Calculated properties

Crystal	Symmetry	Case	Theory	Remark	Result
STO	Pm-3m	cubic perovskite structure, in tension along [111], other stresses relaxed	GGA-PBEsol	the same calculation in r2SCAN missed its lab check; in r2SCAN the structure is unstable, or nearly so, even before it's strained; another distortion may set in much earlier; earlier instabilities weren't tested	ideal tensile strength σ_ideal at the first Cauchy stress maximum 57.9 GPa
polar orthorhombic (Pca21) ZrO2 with Ba on 3.12% of the cation sites and compensating vacancies on 1.56% of the O sites	-	clamped to the polar phase's (001) plane at -1% biaxial strain, in its own lowest orientation, one quasi-random Zr31BaO63 cell	LDA	not checked against measurements	shortest cell edge in the pseudocubic setting 4.967 angstrom; pseudocubic lattice parameter b_pc, with a_pc ≤ b_pc ≤ c_pc 5.092 angstrom; max(a_pc, b_pc, c_pc) 5.180 angstrom
wurtzite AlN with 16.7% Ca and 16.7% Sn on the cation sublattice	-	stress-free, one quasi-random Al32Ca8Sn8N48 cell, single domain	r²SCAN	the same calculation in r2SCAN+rVV10 missed its lab check	piezo coefficient d33 7.7 pm/V; piezo coefficient d31 -3.5 pm/V; piezo coefficient d15 -4.5 pm/V; d33,f piezo coefficient of a clamped thin film (c-axis direction) 5.02 pm/V
α-cristobalite SiO2(101) surface with 4.9 single silanol groups per nm²	-	C atom (in C6H16MoN3; bonded to 3 H and C; one of 3 alike) of the adsorbed product of the step O-Mo(NtBu)2(NMe2)* → O-Mo(NtBu)(NMe2)(NH)* + Me2C=CH2 (earlier: Mo(NtBu)2(NMe2)2 binds at O-H and loses NMe2 as HNMe2), coverage 0.61 per nm²	r²SCAN ΔSCF on r²SCAN+rVV10 geometries	not checked against measurements; the product may have lower forms	core-level C 1s binding-energy shift (relative to C bonded to 3 H and C in gaseous Mo(NtBu)2(NMe2)2) 0.44 eV; initial-state part of the C 1s shift (relative to C bonded to 3 H and C in gaseous Mo(NtBu)2(NMe2)2) 0.81 eV; final-state (screening) part of the C 1s shift (relative to C bonded to 3 H and C in gaseous Mo(NtBu)2(NMe2)2) -0.37 eV
AlFI* → AlI* + F* on Al/Co-terminated CoAl(110)	-	-	optB88-vdW//rev-vdW-DF2	the same calculation in rev-vdW-DF2 missed its lab check; a bond is so stretched that an adsorbate may be little more than its pieces	intrinsic activation energy of the surface step, from the adsorbed reactant 1.36 eV
gaseous SnH2Cl2	-	name: dichlorodihydridotin	ωB97M-V//ωB97X-D3(BJ)	-	weight of Sn-centered 5p orbitals in the relaxed anion's excess-electron orbital 41 %; weight of Cl-centered 3p orbitals in the relaxed anion's excess-electron orbital 29 %; weight of Sn-centered 5s orbitals in the relaxed anion's excess-electron orbital 21 %; weight of H-centered 1s orbitals in the relaxed anion's excess-electron orbital 6 %; root-mean-square (RMS) radius of the orbital occupied by the extra electron in the geometry-optimized anion 2.1 angstrom
ZB gallium arsenide	-	interstitial Ag	HSE06 + a hydrogenic model with r²SCAN's band mass	a lower state may be missing; spin-orbit coupling matters here, and is left out; less sure for a partly filled d or f shell; this method missed its lab check	(+1/0) donor level above the valence band 1.36 eV; donor ionization energy (+1/0) 0.00 eV
ZrO2 in the antipolar Pbca structure with a cation-site Te doping level of 3.12%	-	stress-free, one quasi-random Zr31TeO64 cell	LDA	not checked against measurements	shortest cell edge in the pseudocubic setting 4.996 angstrom; pseudocubic lattice parameter b_pc, with a_pc ≤ b_pc ≤ c_pc 5.040 angstrom; max(a_pc, b_pc, c_pc) 5.218 angstrom